Simulation summary

At the GGA-PBEsol level, ZnSnO$_3$ (No. 12) (-2% uniaxial deformation along [010]) shows a lattice constant a of 12.99 Å, a lattice constant b of 3.176 Å, a lattice constant c of 6.080 Å, a density of 6.330 g/cm³, a mean distance to the nearest neighbour of 1.958 Å and a shortest distance from O to its first shell of neighbours of 1.908 Å. According to HSE06@PBE, ordered MgSn$_{0.5}$Ge$_{0.5}$O$_3$ (No. 146) (+1.6% uniaxial deformation along [1$\bar{1}$00]) has a calculated band gap of 4.80 eV. At the r²SCAN level, Y$_3$Sc$_4$N$_7$ (No. 8) (remark: doubtful) shows a mean electron effective mass of 0.23 m_e. According to GGA-PBEsol, Y$_3$AlO$_6$ (No. 146) (+1.6% biaxial strain parallel to (0001)) has a volume of 12.7 Å³/atom.